Calculated properties

| formula | space group | system | functional | result |
|---|---|---|---|---|
| AuCu<sub>3</sub>Sn<sub>2</sub>Bi<sub>2</sub> intermetallic | #156 | (11-20) facet, d<sub>slab</sub> = 10.7 Å | EV93 | E<sub>vac</sub> − E<sub>F</sub> 3.75 eV |
| HfTiV2O8 | Cmmm | (100) surface, 9.7 Å film | DFT (r2SCAN) | magnetic moment 0.17 Bohr magnetons per atom |
| Mg<sub>2</sub>La<sub>3</sub>Pt<sub>2</sub>AuIn(010) slab | #38 | d<sub>slab</sub> = 6.6 Å | hybrid DFT (HSE06) | calculated VBM–CBM gap 0.00 eV |
| ZrAuIn intermetallic | #194 | (11-20) facet, d<sub>slab</sub> = 4.8 Å | DFT (r2SCAN) | surface energy γ 1.29 J/m² |